{"formula": "Ba3InAs3", "sg": "Pnma, No. 62", "xc": "r2SCAN+rVV10", "heat of formation [eV atom⁻¹]": -1.23}
{"formula": "FeGa3O6", "sg": "P2_1/m, No. 11", "xc": "r2SCAN+U", "heat of formation [eV atom⁻¹]": -2.03}
{"formula": "Ca3IrN", "sg": "Pnma", "xc": "r²SCAN", "heat of formation [eV atom⁻¹]": -0.55}
{"formula": "TlFe(CO3)(SeO3)", "sg": "R3, No. 146", "xc": "r2SCAN+U+rVV10", "heat of formation [eV atom⁻¹]": -1.27}
{"formula": "indium tantalate (InTaO4)", "sg": "I4_1md, No. 109", "xc": "r2SCANh", "heat of formation [eV atom⁻¹]": -2.58}
{"formula": "W2Te3", "sg": "C2/m, No. 12", "xc": "rev-vdW-DF2", "heat of formation [eV atom⁻¹]": 0.03}
{"formula": "Ni3CuN", "sg": "Pm-3m, No. 221", "xc": "r²SCAN", "heat of formation [eV atom⁻¹]": -0.02}
{"formula": "strontium nickelate (SrNiO3)", "sg": "Pnma, No. 62", "xc": "r2SCAN+rVV10", "heat of formation [eV atom⁻¹]": -2.01}
{"formula": "TaSi4N7", "sg": "F-43m", "xc": "r²SCAN", "heat of formation [eV atom⁻¹]": -1.09}
{"formula": "Th3Ta2N7", "sg": "I4/mmm, No. 139", "xc": "r²SCAN", "heat of formation [eV atom⁻¹]": -1.61}
{"formula": "InAl4N5", "sg": "P2_1, No. 4", "xc": "r²SCAN", "heat of formation [eV atom⁻¹]": -1.30}
{"formula": "NaNbN2", "sg": "P2/c, No. 13", "xc": "r²SCAN", "heat of formation [eV atom⁻¹]": -1.00}